formula & symmetry & system & theory & result \\
\hline
Cd$_3$HgS$_2$Te$_2$ & R3m & substitutional phosphorus impurity at the tellurium site (next to 1 Cd and 3 Hg), 1-in-8 replacement & DFT-r2SCAN & lattice constant a 4.353 Å; lattice constant c 43.06 Å; mean distance from the doped site to its 4 nearest neighbours 2.476 Å; change in volume per atom -2.447 % \\
AlCNb$_2$ MAX phase & - & substitutional lanthanum impurity at the niobium site, 1-in-16 replacement & DFT-r2SCAN & lattice constant a 3.143 Å; lattice constant c 14.13 Å; mean distance from the doped site to its 3 nearest neighbours 2.512 Å; change in volume per atom 3.806 % \\
BiO$_2$Sc$_2$ & I4/mmm & substitutional arsenic impurity at the bismuth site, 1-in-5 replacement & DFT-r2SCAN & lattice constant a 3.665 Å; lattice constant c 12.68 Å; mean distance from the doped site to its 20 nearest neighbours 3.648 Å; change in volume per atom -0.514 % \\
AlGa$_2$Hf$_2$ & Fdd2 & - & DFT-r2SCAN & lattice constant a 9.340 Å; lattice constant b 13.91 Å; lattice constant c 5.379 Å \\